DFT results

We ran r²SCAN on MnCoNi₆ (Pmm2, #25) (remark: doubtful: it includes the strain energy of another functional's geometry) and found that its ΔEf is -0.07 eV per atom.
We ran GGA-PBE on V₇CrAs₂P₄ (Cmcm, #63) and found that its ΔEf is -0.67 eV per atom.
When CSiO₄ (P-3m1, #164) is calculated with r²SCAN, the ΔEf is -1.49 eV per atom.
We ran GGA-PBE on Hg2AuBi (F-43m) and found that its ΔEf is 0.16 eV per atom.
When Pb₃Sn₃STe₅ (Pmmm, #47) is calculated with r²SCAN+rVV10, the ΔEf is -0.38 eV per atom.
We ran PBE+D3(BJ) on CsRbPb₂Cl₆ (P4/mmm, #123) (remark: doubtful: it includes the strain energy of another functional's geometry) and found that its ΔEf is -1.62 eV per atom.
We ran GGA-PBEsol on ordered Si₀.₅Ge₀.₅ (Pm, #6) and found that its ΔEf is 0.02 eV per atom.
We ran SCAN on ordered W₀.₅Mo₀.₅O₃ (P2₁, #4) (remark: doubtful: it includes the strain energy of another functional's geometry) and found that its ΔEf is -2.19 eV per atom.